DFT results

formula	symmetry	functional	result
AgHf<sub>2</sub>	I4/mmm	GGA-PBEsol	ρ 12.97 g/cm³; mean nearest-neighbor separation 2.969 Å; unit cell dimension a 3.174 Å; cell parameter along the c axis 11.81 Å; mean Ag-site bond distance (CN = 12) 3.037 Å
Hf3SiO8	R-3	GGA-PBEsol	ρ 9.389 g/cm³; mean nearest-neighbor separation 1.895 Å; unit cell dimension a 6.884 Å; cell parameter along the c axis 8.941 Å; mean Hf-site bond distance (CN = 6) 2.116 Å